First-principles data

- zircon (ZrSiO$_{4}$), N substituting for O (N$_\text{O}$), N↑ − N↓ equivalent to 0 μB at q = +5 and 1 μB at q = +4, higher-lying local minimum at q = +4: hybrid DFT (HSE06) (remark: it has rearranged away from the named sites; the same atoms are lower as another defect; a lower electronic state was found; an unsure charge correction; such energies were too low in their lab check) vertical PL energy, conduction band electron captured by the defect at q = +5 3.80 eV, E$_{abs}$ for hole photoemission to the valence band from q = +5 (vertical) 2.65 eV
- rutile SnO2 (P42/mnm), Pt on Sn's site, neutral: r²SCAN + T-matrix (remark: not checked against measurements) frequency of the lowest phonon-scattering resonance, sharp or broad, determined from scattering phase shifts 4.2 THz
- BAs (F-43m) with 3.12% of the As atoms replaced by Te (1.1×10²¹ cm⁻³), without spin-orbit coupling, periodic arrangement of neutral dopant atoms, undoped bulk r2SCAN cell dimensions: LAK on r²SCAN geometries (remark: not checked against measurements) E$_{F}$ − E$_{C}$ 0.284 eV
- RhSi (P213), cleavage on the (100) plane, B20 structure, cut between atomic planes 1.43 Å apart, with Rh and Si outermost on both sides: DFT (r2SCAN) unrelaxed E$_{sep}$ (opening δ = 0.15 Å) 0.129 J/m^2, unrelaxed E$_{sep}$ (opening δ = 0.3 Å) 0.424 J/m^2, unrelaxed E$_{sep}$ (opening δ = 0.45 Å) 0.787 J/m^2, unrelaxed E$_{sep}$ (opening δ = 0.6 Å) 1.162 J/m^2, unrelaxed E$_{sep}$ (opening δ = 0.8 Å) 1.625 J/m^2, unrelaxed E$_{sep}$ (opening δ = 1.05 Å) 2.102 J/m^2
- monoclinic ZrO2 (P21/c), Nb on Zr's site next to a vacancy of O, charge 0, spin 1/2, on the O site with 4 Zr at a mean 2.21 Å, about C1 symmetry, nucleus: O with 1 Nb at 2.04 Å and 2 Zr at 2.07 to 2.14 Å, 2.04 Å from the atom with the most spin: r²SCAN on HSE06 geometries (remark: the sign means little, as η is near 1) ¹⁷O quadrupolar coupling constant C$_{Q}$ -1.38 MHz
- InGaZnO4 (R3m) with B on 6.25% of the Zn sites (7.7×10²⁰ cm⁻³), crystal with Ga and Zn in separate layers, periodic array of neutral dopants, at the undoped r2SCAN lattice, site symmetry m, no spin-orbit coupling: DFT (r2SCAN) (remark: not checked against measurements; another form is close in energy, and other methods may prefer it) no. of mobile electrons per dopant atom 1
- β-gallia, C–C complex (C$_\text{O}$–C$_\text{O}$), charge +1, spin 1/2, on the O site with 3 Ga at a mean 1.91 Å and the O site with 3 Ga at a mean 1.91 Å, about Ci symmetry, nucleus: Ga with 5 O at 1.94 to 2.11 Å and 1 C at 2.13 Å, 2.13 Å from the atom with the most spin, mean of 2 alike: hybrid DFT (HSE06) (remark: the isotropic part lacks core polarization) ⁶⁹Ga isotropic hyperfine coupling 595 MHz, ⁶⁹Ga anisotropic hyperfine parameter b (A∥ = a + 2b) 25.4 MHz
- amorphous In-Ga-O with In:Ga = 1:5, In atom (bonded to 6 O at 2.10 to 2.31 Å), defect-free, melt-quenched sample 6: r²SCAN with semicore states (remark: such values missed their lab check, which had only other elements; a learned potential made the glass; the sign means little, as η is near 1) C_Q (e²qQ/h) of ¹¹⁵In -176 MHz
- alpha-gallium(III) nitride, Al–Cd complex (Al$_\text{Ga}$–Cd$_\text{Ga}$), charge 0, spin 1/2, about Cs symmetry, nucleus: Cd with 4 N at 2.14 to 2.26 Å, part of the defect, 2.26 Å from the atom with the most spin: DD-PBE0 on HSE06 geometries Voronoi atomic spin population ρ 0.042 electrons
- 3-atom titanium cluster on oxygen-covered Mo(110) (1/2 monolayer, three-fold hollows, 2×1), lowest-energy configuration found, surface reaction allowed: r²SCAN+rVV10 (remark: it reacts with the surface, and a lower structure may well be missing) minimum Ti–Ti distance within the cluster 2.91 angstrom, min. distance to a surface oxygen atom 1.80 angstrom, Q$_{Bader}$ of the cluster 4.87 e, net spin magnetization of the cluster by Hirshfeld partitioning 0.0 μ_B, energy to detach the cluster from the support with its shape held frozen (positive if bound) 15.80 eV
- Cl_O defect in melt-quenched amorphous InGaZnO$_{4}$ (quench rate: 270 K/ps), O site, originally CN = 4 with r(Zn–O) = 1.87, 1.98 Å and r(In–O) = 2.08, 2.22 Å: DD-PBE0 (remark: a learned potential made the glass; not checked against measurements; one site in one model; one of its charges may have a lower form; includes a lasting rearrangement of the glass) E$_{c}$ − ε(+1/-1) -0.28 eV
- the aqueous cleavage of the Ge-H bond of Ge(GeH3)(SiH3)2-H (a cluster model of SiGe) by F⁻, 3 further explicit waters, etchant at 1 mol/L, direct path with no adduct: ωB97M-V/SMD//B3LYP-D4 (remark: this method missed its lab check; ωB97M-V's barriers for Ge and SiGe are far above those from measured etch rates) gas-phase electronic contribution to the activation free energy at 25 °C 103.6 kJ mol⁻¹, implicit solvation term in ΔG‡ (25 °C) 23.4 kJ mol⁻¹, ΔZPE‡ at 25 °C -0.4 kJ mol⁻¹, thermal enthalpy term ΔH‡_therm of the Gibbs energy of activation at 25 °C 1.3 kJ mol⁻¹, −TΔS contribution to ΔG‡ at 25 °C 53.5 kJ mol⁻¹
- substitutional zinc impurity at the Σ5 (210)[001] symmetric tilt grain boundary in face-centered cubic copper, 0.14 nm² of boundary per Zn atom, tensile test along the boundary normal at T = 0 K, in-plane lattice constants held fixed, 30-site bicrystal, shortest in-plane dimension 3.6 Å, boundary separation 12 Å: RPBE (remark: not checked against measurements; usually a few % past an instability) σ$_{ideal}$ (peak normal tensile stress) 13.5 GPa
- TiN(111) with a full next-N-site layer of O, one in three of them bearing H, band of the symmetric Mo-O stretch of O bonded to Mo (one mode per cell) at the reacting site after the step O-H* + MoO2Cl2 → O-MoO2Cl* + HCl, 0.9 nm² surface cell: r²SCAN+rVV10 (remark: such values missed their lab check in r2SCAN+rVV10; an idealized termination; the product may have lower forms) harmonic vibrational frequency 967 cm^-1, harmonic wavenumber ν̃ of the deuterated analogue (D instead of H) 962 cm^-1
- amorphous SiO$_{2}$ with a surface OH concentration of 4.1 × 10¹⁴ cm⁻², etch step (*O)SiF3 + H2O(g) + H2O(g) → *OH + H2O(g) + SiF3(OH)(g) (H2O breaking the last Si-O back bond, with a second H2O as the proton's relay; once the site has reacted with 2 HF), scission of the 1.60 Å bond at the Si with starting bonds Si-F 1.56, 1.57, 1.57 Å and Si-O 1.60 Å, in-plane cell area 1.45 nm²: HSE06-D3(BJ)//r²SCAN+rVV10 with a CCSD(T) cluster correction (remark: r2SCAN+rVV10 missed its lab check on barriers; one patch of a glass that a learned potential made; one site of one small amorphous model; the surface is metastable, as it has a lower form) E$_{TS}$ (relative to separated reactants) -0.29 eV, reverse barrier from the adsorbed products 0.36 eV
- amorphous HfO2 between TiN(001) electrodes, N atom (bonded to 4 Ti at 2.05 to 2.12 Å and 1 Hf at 2.17 Å; 2.2 Å from the defect's centre; in the electrode's outer plane) at a Ti vacancy (in the electrode's outer plane) in a stack: DFT (r2SCAN) (remark: one small model of the interface; the stack has a lower, rebuilt form) nitrogen net charge from Bader partitioning of the ground-state density -1.74 e
- otherwise clean Si(111)-2×2 with adatoms, loss peak (mostly the Ge-H stretch of GeH bonded to three Si) in the infrared difference spectrum (after less before, reacting groups only, field normal to the surface, 20 cm-1 line width) of the step Cl* + H* → HCl(g) (at an adatom and the nearest rest atom (Si-Cl and Ge-H)), 1.5 nm² cell: r²SCAN+rVV10 (remark: the product may have lower forms) harmonic vibrational frequency 2072 cm^-1
- Ru(10$\bar{1}$0) with a terrace Cl coverage of 1.1 nm⁻², etch step *RuCl2 + *Cl → RuCl3(g) (the Ru is an adatom, and takes Cl from the terrace), 0.92 nm² supercell: RPBE//r²SCAN+rVV10 (remark: not checked against measurements; its electronic state is in doubt; r2SCAN+rVV10's magnetism here may be an artefact) ΔE$_{rxn}$ before desorption of the products 0.45 eV
- bond-breaking attack by aqueous HF, with H$_{3}$O⁺ present, on the Y–O bond of the Y-silicate model cluster Y(OH)$_{2}$(H$_{2}$O)–OSi(OH)$_{3}$, 3 additional explicit water molecules, 1 M pre-associated etchant, alternative to the lowest pathway found, incoming group binds to the metal first: LC-ωPBE-D3(BJ)/SMD//B3LYP-D4 (remark: this method missed its lab check; the metal has fewer neighbors than in many solids, so may react far more easily than its film; the metal may hold too few waters; ωB97M-V's barriers on metals are below measured ones; forms with a further bridge, which can be much lower, were left out) Δ‡G at 25 °C (greatest increase from the reactants or any preceding local minimum) 42.5 kJ mol⁻¹
- few-layer MoSe$_{2}$ (5 layers, AbA BcB AbA CaC AbA stacking order), sites labeled bottom to top, uppercase for anions and lowercase for cations: DFT (LDA) (remark: not checked against measurements) calculated E$_{g}$ 0.80 eV
- 4H-silicon carbide (#186), vacancy–O complex (V$_\text{Si}$–O$_\text{i}$), h configuration on the Si sublattice, M(q = 0) = 0 μ_B, M(q = -1) = 1 μ_B: DFT (r2SCAN) (remark: the same atoms are lower as another defect; the spin is unsure; may be a broken-symmetry spin state; this method missed its lab check) ε(0/-1) − E$_{v}$ 1.67 eV, E$_{c}$ − ε(0/-1) 0.94 eV
- cluster of 2 manganese atoms on hydroxylated monoclinic HfO$_{2}$($\bar{1}$11) with terminal and bridging OH densities of 2.3 and 2.3 per nm², no reaction with the surface: HSE06+D3(BJ)//r²SCAN+rVV10 (remark: the same calculation in r2SCAN+rVV10 missed its lab check; may include a change of the surface itself; its magnetic state differs between methods) total energy difference, heaped or upright configuration minus flat-lying configuration 1.69 eV
- gas-phase reaction Pt(CH3)3Cp → Pt(CH3)2Cp + CH3: a collision-limit estimate on ωB97M(2)//PBE0-D3(BJ) with Lindemann falloff (remark: not checked against measurements) log k upper limit (base 10, k in s⁻¹) at 300 °C and 100 Pa N$_{2}$ -2.1
- tetragonal germanium oxide, interstitial B (B$_\text{i}$), N$_{defect}$ = 1e20 cm^-3, charge state +3, free-carrier scattering omitted: HSE06 (partly with r²SCAN force constants) + T-matrix and Boltzmann transport (remark: the same calculation in r2SCAN missed its lab check on dopants that give free carriers; the defect's scattering is probably a little low) average phonon-defect scattering rate at 1.5 THz 0.82 ns⁻¹, average phonon-defect scattering rate at 2 THz 2.7 ns⁻¹, average phonon-defect scattering rate at 3 THz 17 ns⁻¹, average phonon-defect scattering rate at 4 THz 80 ns⁻¹, average phonon-defect scattering rate at 6 THz 110 ns⁻¹, average phonon-defect scattering rate at 8 THz 130 ns⁻¹